Simulation summary

crystal & symmetry & case & functional & remark & result \\
\hline
the reaction CH2NH2* → CH2* + NH2* on Si/Ti-terminated C54-TiSi2(131) (axes a < b < c) & - & - & harmonic transition-state theory on optB88-vdW//rev-vdW-DF2 & the same calculation in rev-vdW-DF2 missed its lab check on barriers & base-10 logarithm of the forward reaction rate constant in s⁻¹ at 200 °C 5.0; base-10 logarithm of the forward reaction rate constant in s⁻¹ at 300 °C 6.5; base-10 logarithm of the forward reaction rate constant in s⁻¹ at 400 °C 7.5; log10 of the reverse rate constant in s⁻¹ at 300 °C, per site at unit coverages -1.2 \\
SiH$_{3}$SiH$_{2}$(ads) → SiH$_{3}$(ads) + SiH$_{2}$(ads) on Mo(321) & - & - & RPBE//rev-vdW-DF2 & an adsorbate has partly split; the barrier may be far too high, as the path may not begin at the reactant's lowest pose & activation energy (E$_{a}$) relative to the adsorbed reactant state 0.74 eV \\
an O vacancy near the interface of amorphous SiO2 on amorphous InGaZnO4 (model 2) & - & 5.4 Å into the amorphous SiO2 from interface 1, total charge +1, reaction: Si-H-Si → Si-Si + H on a nearby anion & r²SCAN + transition-state theory with a kT/h prefactor & one path at one site in one model; not checked against measurements & order of magnitude, log10(k/s⁻¹), of the forward rate with zero-point vibrational energy correction at 125 °C -13.6; order of magnitude, log10(k/s⁻¹), of the forward rate with zero-point vibrational energy correction at 400 °C -2.5 \\
Ru(0001) surface covered by disordered RuO$_{2}$ with 3.8 OH/nm² (Ru native-oxide model) & - & reaction BuPO3H2 → O2P(OH)Bu* + H* (by O-H scission; BuPO3H2 = butylphosphonic acid), supercell area of 1.57 nm² & rev-vdW-DF2//r²SCAN+rVV10 & r2SCAN+rVV10 missed its lab check on barriers; a lower path may exist; a structure isn't fully relaxed; its electronic state is in doubt; one patch of a glass that a learned potential made & transition-state energy relative to the separated reactants -1.53 eV \\
gas-phase reaction Fe(iPr-amd)2 + NH3 → Fe(NH2)(iPr-amd) + HiPr-amd & - & iPr-amd: N,N'-diisopropylacetamidinato & r²SCAN-D4//PBE0-D3(BJ) & not checked against measurements; the saddle lies below the separated products; the reactants first form a complex; the barrier from the reactants' complex may be much higher & one-step barrier height in enthalpy at 298 K with respect to the free reactants -24.5 kJ/mol \\
loss of Br⁺ from gas-phase MoBr$_{2}$(CO)⁺ leaving neutral MoBr(CO) & - & - & ωB97M-V//ωB97X-D3(BJ) & not checked against measurements & 0 K dissociation energy 6.53 eV \\
4H-carborundum & - & Ni interstitial, 4H polytype, charge +1, spin 1/2, about Cs symmetry, nucleus: Si with 4 C at 1.85 to 1.89 Å, 3.79 Å from the atom with the most spin, mean of 2 alike & DD-PBE0 on HSE06 geometries & - & atomic spin population (Voronoi partitioning) 0.011 electrons \\
elementary step *Zn(C$_{2}$H$_{5}$) + *H → *Zn + *C$_{2}$H$_{6}$ over Cu(111) & - & - & RPBE//rev-vdW-DF2 & this method puts whole depositions too far uphill & reaction energy E$_{rxn}$, non-interacting separate adsorbates -0.25 eV \\
interstitial O in amorphous InGaZnO4 of low density (4.75 g/cm³) & - & at a site where it rests at charge 0 as a peroxide ion, with O bonded to Ga at 1.91 Å, In at 2.21 Å, and O bonded to Zn at 2.06 Å, In at 2.22 Å & r2SCAN & a learned potential made the glass; not checked against measurements, and a related check on crystals missed; a single hole may be bound too weakly; one site in one model; a lower form of another sort isn't counted & acceptor level (−/0) below E$_{c}$ 1.05 eV; double acceptor level (2−/−) below E$_{c}$ 0.95 eV; acceptor level (−/0) above E$_{v}$ 0.03 eV; double acceptor level (2−/−) above E$_{v}$ 0.13 eV \\
splitting of molecularly adsorbed Si$_{2}$ into 2 Si adatoms on Al/Rh-terminated RhAl(110) & - & - & optB88-vdW//rev-vdW-DF2 & the same calculation in rev-vdW-DF2 missed its lab check; an adsorbate's atoms are at most weakly bonded to each other & activation energy (E$_{a}$) relative to the adsorbed reactant state 0.05 eV \\
amorphous-phase In$_{2}$O$_{3}$ & - & In atom (neighbours O at 2.09, 2.13, 2.15, 2.19, 2.24 and 2.47 Å; nearest metal In at 3.27 Å; 5.08 Å from the defect) at an O vacancy (charge +1; the missing O was bonded to 4 In; nearest metals In at 2.0 Å, In at 2.3 Å, In at 2.4 Å, In at 2.8 Å and In at 4.0 Å) & LAK on r²SCAN geometries & a learned potential made the glass; it may ionize in a larger cell; this form is never the stable one in HSE06 & N$_{s}$↑ − N$_{s}$↓ in the atom's PAW sphere 0.003 electrons; p contribution to the atom's net spin in its projector augmented-wave (PAW) sphere 0.003 electrons; d-orbital spin population in the atom's PAW sphere 0.002 electrons \\
H$_{2}$O adsorbed on the clean TiN(100) surface & - & not dissociated, surface concentration 0.86E14 cm-2 & RPBE & - & shortest bond length between an O atom of the adsorbate and an Ti atom of the surface 2.44 Å \\
H-elimination step BHN(C(CH$_{3}$)(NCH$_{3}$))(CH$_{3}$)(ad) → BN(C(CH$_{3}$)(NCH$_{3}$))(CH$_{3}$)(ad) + H(ad) on Rh(111) & - & - & harmonic transition-state theory on RPBE//rev-vdW-DF2 & - & base-10 logarithm of the forward reaction rate constant in s⁻¹ at 200 °C 13.0; base-10 logarithm of the forward reaction rate constant in s⁻¹ at 300 °C 13.1; base-10 logarithm of the forward reaction rate constant in s⁻¹ at 400 °C 13.1; log10 of the reverse rate constant in s⁻¹ at 300 °C, per site at unit coverages 3.3 \\
Hf-doped SrTiO$_{3}$ perovskite (1 Hf replacing Ti per 8 f.u.) & - & stress-free, space group R3 & PBEsol & not checked against measurements & computed bandgap 2.28 eV \\
hydroxylated monoclinic HfO$_{2}$($\bar{1}$11) with 2.3 terminal and 2.3 bridging OH/nm² & - & reaction O-H* + MoO2Cl2 → O-MoO2Cl* + HCl (first ligand exchange), surface supercell of 1.31 nm² & RPBE//r²SCAN+rVV10 & r2SCAN+rVV10 missed its lab check on barriers; the saddle covers only part of the step & activation energy from the adsorbed state 0.74 eV; transition-state energy relative to the separated reactants 0.46 eV; reverse activation energy from an intermediate 0.60 eV; overall energy barrier including desorption (largest rise from any state to a later one) 0.74 eV \\
a-HfO$_{2}$ with Pt(111) top and bottom electrodes & - & Hf atom (bonded to 6 O at 2.04 to 2.16 Å; 2.9 Å into the amorphous HfO2 from the electrode's outer plane) in a stack & LAK ΔSCF on r²SCAN geometries & atoms' shifts narrowly missed their lab check; one small model of the interface; the stack has a lower, rebuilt form; the oxide's binding energies are probably too high & Hf 4f binding-energy shift from gaseous HfF$_{4}$ (Fermi-level reference for the solid, vacuum-level reference for the gas) -9.74 eV \\
trinickel aluminide (Ni$_{3}$Al) & Pm$\bar{3}$m, No. 221 & C trapped at a vacancy of Al, relative to the defect-free crystal, C adjacent to 6 Ni, CH$_{4}$ as C source and H$_{2}$ as by-product, pure Al as reservoir for the removed Al & r²SCAN+rVV10 on rescaled r²SCAN geometries & not checked against measurements; run without spin, though r2SCAN would give the crystal moments & solution energy E$_{sol}$ excluding zero-point energy 4.62 eV; solution energy including r2SCAN zero-point energy 4.08 eV \\
O vacancy near the interface of amorphous HfO$_{2}$ on one-layer WSe$_{2}$ & - & 2.0 Å into the amorphous HfO2 from interface 1, total charge 0, reaction: the O vacancy + H2 → 2 H on its cations & HISS & one path at one site in one model; the H2 is bound to the site; not checked against measurements & energy of the reaction-path end point relative to the neutral site and H$_{2}$ at infinite separation -1.94 eV \\
otherwise H-passivated Si(001)-2×1 surface with rebonded SB steps & - & reaction BH2* + H* → BH* + H2(g) (elimination from an adsorbed fragment; the group's H leaves with the other site's H) at two neighbouring rebonded atoms at a step's foot (Si-BH2 and Si-H), surface supercell of 4.73 nm² & HSE06-D3(BJ)//r²SCAN+rVV10 & not checked against measurements; the initial surface has a lower form; the surface rearranged as it relaxed & reaction energy to separated products at the most favourable site found 0.97 eV \\
tantalum metal (Ta) & Im$\bar{3}$m, No. 229 & H interstitial, ground-state configuration along the migration path & PBEsol & this method missed its lab check & lowest eigenvalue of the elastic dipole tensor (positive for lattice expansion) 3.4 eV; P$_{2}$, elastic dipole tensor eigenvalue with P$_{1}$ ≤ P$_{2}$ ≤ P$_{3}$ (positive for expansion) 3.4 eV; highest principal component of the elastic dipole tensor, P$_{max}$ (positive for expansion of the host) 3.7 eV \\
HfZrO4 & Pc & F on O's site, polar orthorhombic phase, Hf and Zr in alternate (001) planes, charge 0, spin 1/2, on the O site with 1 Hf and 2 Zr at a mean 2.11 Å, about C1 symmetry, nucleus: Zr with 7 O at 2.07 to 2.22 Å, 3.33 Å from the atom with the most spin & PBEsol on HSE06 geometries & hardly checked against measurements for such a metal; much of the isotropic part may be the PAW potential's error; the isotropic part is numerically unsure by about 3 MHz; the orbital term is left out, and may be large; the isotropic part lacks core polarization & isotropic hyperfine parameter a for zirconium-91 19.2 MHz \\
the gas-phase ion-pair formation e⁻ + WO2(NEtMe)2 → WO(NEtMe)2⁺ + O⁻ + e⁻ & - & - & PBE0-D3(BJ)//ωB97X-D3(BJ) & not checked against measurements & 0 K thermochemical threshold energy 11.88 eV \\
amorphous Al$_{2}$O$_{3}$ with 7.2×10¹⁴ OH/cm² & - & reaction MoCl5 → MoCl4* + Cl* at a full inhibitor layer of butyl(dimethylamino)dimethylsilane (bound by SiMe2(nBu)(NMe2) + H* → SiC6H15* + C2H7N; 2.7 per nm²), less one molecule per cell,, supercell area 1.11 nm², p$_{gas}$ = 10 Pa & transition-state theory on HSE06-D3(BJ)//r²SCAN+rVV10 & not checked against measurements; an unconfirmed saddle; one patch of a glass that a learned potential made; the reference layer relaxed to a lower form; the slab has a lower form; with estimated vibrations & decadic logarithm of the rate coefficient in s⁻¹ for reaction out of the adsorbed state at 400 °C 2.7 \\
(2×1) Si$_{0.5}$Ge$_{0.5}$(100) with one hydrogen atom chemisorbed on each atom of the surface dimers & - & etch step (*Ge)(*GeH)(*Si)Si(OH) + H2O(g) + H2O(g) → (*Ge)(*GeH)Si(OH)2 + *SiH + H2O(g) (H2O breaking the Si-Si back bond, with a second H2O as the proton's relay), reactant geometry at Si: r(Si–O) = 1.66, r(Si–Si) = 2.36, r(Si–Ge) = 2.41 and 2.47 Å, scissile bond 2.36 Å, A$_{cell}$ = 1.22 nm² & HSE06-D3(BJ)//r²SCAN+rVV10 & not checked against measurements; one random arrangement of the alloy & ΔE$_{ads}$ of the co-adsorbed reactant pair (negative if favorable) -0.90 eV; ΔE (separated reactants → separated products) -0.33 eV; E(separated products) − E(separated reactants) at the best site found -0.38 eV; energy of the adsorbed products relative to the separated reactants -0.72 eV; E$_{des}$ of the gaseous product 0.38 eV \\